Calculated properties

Task: estimate the r2SCAN meta-GGA result for Zr2AuIn in Pmmm.
Answer: Bader volume averaged over Zr sites 16.5 Å³, Bader volume averaged over Au sites 25.9 Å³ and Bader volume averaged over In sites 24.2 Å³

Task: estimate the r2SCAN meta-GGA result for TiTa2Nb3 in C2/m.
Answer: Bader volume averaged over Ti sites 11.8 Å³, Bader volume averaged over Ta sites 20.3 Å³ and Bader volume averaged over Nb sites 18.2 Å³

Q: What does r2SCAN meta-GGA give for cubic AlO6SbSr2 in #225?
A: The Bader volume averaged over Sr sites is 15.2 Å³, the Bader volume averaged over Al sites is 3.2 Å³, the Bader volume averaged over Sb sites is 8.3 Å³ and the Bader volume averaged over O sites is 12.6 Å³.

Q: What does r2SCAN meta-GGA give for Mg3IrO6 in R-3?
A: The Bader volume averaged over Mg sites is 4.8 Å³, the Bader volume averaged over Ir sites is 10.4 Å³ and the Bader volume averaged over O sites is 13.9 Å³.

Q: What does r2SCAN+rVV10 give for C10H8ClNO in P-1?
A: The Bader volume averaged over C sites is 9.4 Å³, the Bader volume averaged over H sites is 5.6 Å³, the Bader volume averaged over O sites is 16.5 Å³, the Bader volume averaged over N sites is 14.1 Å³ and the Bader volume averaged over Cl sites is 28.8 Å³.

Task: estimate the r2SCAN meta-GGA result for monoclinic AlHfZn11 in #12.
Answer: Bader volume averaged over Hf sites 16.9 Å³, Bader volume averaged over Zn sites 14.9 Å³ and Bader volume averaged over Al sites 9.7 Å³

Q: What does r2SCAN meta-GGA give for Rh2PdIn3 in P-3m1?
A: The Bader volume averaged over Rh sites is 18.4 Å³, the Bader volume averaged over Pd sites is 17.8 Å³ and the Bader volume averaged over In sites is 15.4 Å³.

Task: estimate the r2SCAN meta-GGA result for cubic IrSi2 in #225.
Answer: Bader volume averaged over Ir sites 23.3 Å³ and Bader volume averaged over Si sites 11.2 Å³

Q: What does r2SCAN meta-GGA give for tetragonal CuNiZr in #107?
A: The Bader volume averaged over Zr sites is 13.4 Å³, the Bader volume averaged over Ni sites is 15.6 Å³ and the Bader volume averaged over Cu sites is 15.2 Å³.

Q: What does r2SCAN+rVV10 give for triclinic C9H11CuNO3 in #2?
A: The Bader volume averaged over N sites is 13.0 Å³, the Bader volume averaged over H sites is 6.2 Å³, the Bader volume averaged over Cu sites is 11.5 Å³, the Bader volume averaged over C sites is 9.3 Å³ and the Bader volume averaged over O sites is 15.1 Å³.

Q: What does r2SCAN meta-GGA give for DyRu3B2 in P6/mmm?
A: The Bader volume averaged over Dy sites is 15.0 Å³, the Bader volume averaged over Ru sites is 15.8 Å³ and the Bader volume averaged over B sites is 7.9 Å³.

Task: estimate the r2SCAN meta-GGA result for monoclinic Mo3Nb6Ta in #11.
Answer: Bader volume averaged over Ta sites 18.6 Å³, Bader volume averaged over Nb sites 16.2 Å³ and Bader volume averaged over Mo sites 18.7 Å³

Task: estimate the r2SCAN+rVV10 result for orthorhombic As2La4S9 in #60.
Answer: Bader volume averaged over La sites 20.8 Å³, Bader volume averaged over As sites 19.1 Å³ and Bader volume averaged over S sites 28.3 Å³

Task: estimate the r2SCAN meta-GGA result for Sc6SbAs5 in C2/m.
Answer: Bader volume averaged over Sc sites 11.3 Å³, Bader volume averaged over Sb sites 35.0 Å³ and Bader volume averaged over As sites 30.6 Å³

Task: estimate the r2SCAN+rVV10 result for Y4PTe2S in P2/m.
Answer: Bader volume averaged over Y sites 16.1 Å³, Bader volume averaged over P sites 31.1 Å³, Bader volume averaged over Te sites 39.0 Å³ and Bader volume averaged over S sites 28.3 Å³

Task: estimate the r2SCAN+rVV10 result for orthorhombic Ba4BiBr3 in #65.
Answer: Bader volume averaged over Ba sites 31.7 Å³, Bader volume averaged over Bi sites 58.6 Å³ and Bader volume averaged over Br sites 40.8 Å³